{"formula": "BaCa₃O₄", "sg": "C2/m", "case": "-2.25% biaxial strain parallel to (010), zero out-of-plane strain", "xc": "PBEsol", "remark": "doubtful", "E(ε) − E(0) [meV per atom]": 11.86}
{"formula": "SnPtS₂Se₂", "case": "atomically thin sheet, +2.4% in-plane biaxial strain", "xc": "HSEsol", "remark": "doubtful: it includes the strain energy of another functional's geometry", "E(ε) − E(0) [meV per atom]": 38.23}
{"formula": "Li₂TaNbO₆", "sg": "C2", "case": "(001) biaxial strain, ε = -1.5%", "xc": "PBE", "E(ε) − E(0) [meV per atom]": 4.801, "mean in-plane normal stress in the tension-positive convention [GPa]": -3.727}
{"formula": "Cd₂SeTe", "sg": "R3m", "case": "(0001) biaxial strain, ε = +1.2%", "xc": "PET-OMat-S+D3(BJ) (machine-learned potential)", "E(ε) − E(0) [meV per atom]": 2.032, "mean in-plane normal stress in the tension-positive convention [GPa]": 0.867}
{"formula": "In₄PAsSb₂", "sg": "Cm", "case": "(001) biaxial strain, ε = +1%", "xc": "MACE-MPA-0 (machine-learned potential)", "E(ε) − E(0) [meV per atom]": 1.212, "mean in-plane normal stress in the tension-positive convention [GPa]": 0.606}
{"formula": "Cd₂InGa₃O₈", "sg": "R3̄m", "case": "(0001) biaxial strain, ε = -1.2%", "xc": "MACE-MPA-0 (machine-learned potential)", "E(ε) − E(0) [meV per atom]": 2.854, "mean in-plane normal stress in the tension-positive convention [GPa]": -3.100}
{"formula": "SnGe", "sg": "Pmma", "case": "under uniaxial strain of -1.6% in the [100] direction", "xc": "PBEsol", "E(ε) − E(0) [meV per atom]": 1.631, "applied uniaxial stress (σ > 0 for tension) [GPa]": -0.960}
{"formula": "Sc₂In₃AlN₆", "sg": "Amm2", "case": "under uniaxial strain of -1.5% in the [010] direction", "xc": "PET-MAD-S 1.6 (machine-learned potential)", "E(ε) − E(0) [meV per atom]": 1.996, "applied uniaxial stress (σ > 0 for tension) [GPa]": -3.873}